Calculated properties

Compound, Symmetry, Method, Calculated E_gap [eV]
tetragonal W₂IrRu, "I4/mmm, no. 139", vdW-DF-cx, 0.00